gaseous NiHI, name: hydridoiodonickel
functional: ωB97M-V//ωB97X-D3(BJ)
remark: not checked against measurements; probably a little low, as the bonds to iodine come out too short
E(neutral) − E(anion) with both at the neutral equilibrium geometry: 2.49 eV
vertical detachment energy of the anion: 2.83 eV

reaction Rh(EtCp)* → Rh* + (EtCp)* on Rh(111)
functional: r2SCAN+rVV10//rev-vdW-DF2
remark: this method puts whole depositions too far uphill; the slab's lower magnetic state isn't used
surface reaction energy ΔE, each adsorbate in its own cell: 0.10 eV

gas-phase dissociative ionization e⁻ + HfCl3(NEt2) → HfCl3 + NEt2⁺ (rearranged) + 2 e⁻
functional: B2GP-PLYP-D3(BJ)//ωB97X-D3(BJ)
remark: not checked against measurements
reaction threshold energy from thermochemistry at 0 K: 9.44 eV

elementary step CH3C(O)O* + * → CH2C(O)O* + H* on Mo(110)
functional: optB88-vdW//rev-vdW-DF2
remark: the same calculation in rev-vdW-DF2 missed its lab check
barrier height from the adsorbed reactant to the transition state: 0.75 eV

β-Si3N4(0001) with 6.0 NH2 and 6.0 NH per nm², band of the twist of NH2 bonded to two Si (mixed with the Mo-N stretch of N bonded to Mo and Si; one mode per cell) at the reacting site before the step N-MoCl4* + NH3 → N-MoCl3(NH2)* + HCl (earlier: MoCl5 binds at N-H and loses Cl as HCl; one surface proton had also moved), 1.5 nm² cell
functional: r2SCAN+rVV10
fraction of the band's vibrational character from the assigned motion: 49 %

interstitial metal impurity, Ag, in hydrogenated amorphous Si with 10 at.% H, charge q = +1, EF − E_VBM = Eg/2, mean of the per-cell minimum-energy sites
functional: HSE06 on r2SCAN geometries
remark: not checked against measurements; a learned potential made the glass; the glass settled further in some cells
solution energy relative to an isolated Ag atom: -2.00 eV

gas-phase reaction SbBr3 + NH3 → SbBr2(NH2) + HBr
functional: transition-state theory on ωB97M(2)//ωB97M-V
remark: not checked against measurements; the saddle lies below the separated products; the barrier from the reactants' complex may be much higher
log10 of the rate per molecule in s⁻¹ at a co-reactant partial pressure of 100 Pa and 200 °C: -3.4
log10 of the rate per molecule in s⁻¹ at a co-reactant partial pressure of 100 Pa and 300 °C: -2.3
log10 of the rate per molecule in s⁻¹ at a co-reactant partial pressure of 100 Pa and 400 °C: -1.5

Ga2O3 (space group C2/m), β-Ga2O3 structure, b < c < a, β = 104°, uniaxial tensile stress along [100]
functional: HSE06 on r2SCAN geometries
remark: on a coarse k-mesh that may miss the band edges
band gap at the r2SCAN maximum stress: 3.69 eV

P42/nmc HfO2 containing 12.5 cation% Al, 6.25 cation% Ge and compensating vacancies on 3.12% of O sites, zero pressure, one Hf26Al4Ge2O62 SQS
functional: LDA
remark: the same calculation in r2SCAN+rVV10 missed its lab check; the polar phase is strongly distorted; the tetragonal cell is distorted, and is tetragonal only on average
energy above the polar orthorhombic phase (Pca2_1): -78.5 meV per formula unit

the Σ51 (117)[1-10] symmetric tilt grain boundary in fcc Ir
functional: PBEsol with spin–orbit coupling + Landauer transport
remark: the same calculation in r2SCAN missed its lab check
resistance-area product: 0.638 fΩ m²
average reflection probability R: 55.3 %
Landauer conductance per unit area: 0.8671 ×10¹⁵ S/m²

sapphire (Al2O3), interstitial H (H_i), charge 0, spin 1/2, about S6 symmetry, nucleus: Al with 6 O at 1.85 to 1.97 Å, 5.51 Å from the atom with the most spin, mean of 6 alike
functional: HSE06
remark: this charge is never the stable one
aluminum-27 nuclear quadrupole coupling eQV_zz/h: 2.00 MHz
asymmetry parameter η: 0.08
atomic spin population (Voronoi partitioning): 0.000 electrons

single adatom of Ru on Cu(111) with one quarter of its top-layer sites taken by Mo
functional: r2SCAN+rVV10
remark: not checked against measurements; the adatom is metastable, as it's lower once it enters or rearranges the surface; it may sink or react before it hops; the added element's arrangement is assumed
exchange diffusion barrier with a surface atom: 0.648 eV